Calculated properties

TaW7 [R-3m]
functional: r²SCAN
lightness in the CIE L*a*b* color space: 79
colour parameter a*: 1
CIELAB b* (+ yellow, − blue): 3
CIELAB chroma C*: 3

Au12CuMg3 [P4/mmm]
functional: r²SCAN
lightness in the CIE L*a*b* color space: 82
colour parameter a*: 12
CIELAB b* (+ yellow, − blue): 10
CIELAB chroma C*: 15

Au6CuZn2 [P42/mnm]
functional: r²SCAN
lightness in the CIE L*a*b* color space: 88
colour parameter a*: 6
CIELAB b* (+ yellow, − blue): 17
CIELAB chroma C*: 18

CuFeNi6 [P4/mmm]
functional: r²SCAN
lightness in the CIE L*a*b* color space: 86
colour parameter a*: 0.00
CIELAB b* (+ yellow, − blue): 1
CIELAB chroma C*: 1

Mo3Ta2Ti3 [Immm]
functional: r²SCAN
lightness in the CIE L*a*b* color space: 80
colour parameter a*: 0.00
CIELAB b* (+ yellow, − blue): 3
CIELAB chroma C*: 3

NbSb [Cmcm]
functional: r²SCAN
lightness in the CIE L*a*b* color space: 77
colour parameter a*: 1
CIELAB b* (+ yellow, − blue): 4
CIELAB chroma C*: 4

Ir4La3Mg4 [Immm]
functional: r²SCAN
lightness in the CIE L*a*b* color space: 81
colour parameter a*: 1
CIELAB b* (+ yellow, − blue): 3
CIELAB chroma C*: 3

NNb3Pt [Cmcm]
functional: r²SCAN
lightness in the CIE L*a*b* color space: 82
colour parameter a*: -2
CIELAB b* (+ yellow, − blue): 4
CIELAB chroma C*: 4

Y4Pt3Ag [Pm]
functional: r²SCAN
lightness in the CIE L*a*b* color space: 72
colour parameter a*: 3
CIELAB b* (+ yellow, − blue): -1
CIELAB chroma C*: 3

Cs2HgOH [P21/m]
functional: r2SCAN+rVV10
lightness in the CIE L*a*b* color space: 50
colour parameter a*: 13
CIELAB b* (+ yellow, − blue): 44
CIELAB chroma C*: 46

SbSc2Se [R-3m]
functional: r²SCAN
lightness in the CIE L*a*b* color space: 65
colour parameter a*: 0.00
CIELAB b* (+ yellow, − blue): -4
CIELAB chroma C*: 4

AgY2 [Cmcm]
functional: r²SCAN
lightness in the CIE L*a*b* color space: 77
colour parameter a*: -2
CIELAB b* (+ yellow, − blue): 0.00
CIELAB chroma C*: 2